{"formula": "Ga2AlPAs2", "sg": "Imm2, orthorhombic", "case": "(001)-plane biaxial strain: -1%", "xc": "GGA-PBE", "a-axis lattice constant [Å]": 3.965, "length of lattice vector b [Å]": 11.89, "unit-cell parameter c [Å]": 5.708, "density ρ [g cm⁻³]": 4.284, "average nearest-neighbour interatomic distance [Å]": 2.414, "shortest P–neighbor distance in the first coordination shell [Å]": 2.385}